Simulation summary

HSE06+D3 gives C2H12F6N6Ti (C2/m) (-1.2% biaxial strain in the (001) plane) a calculated E<sub>gap</sub> of 4.40 eV.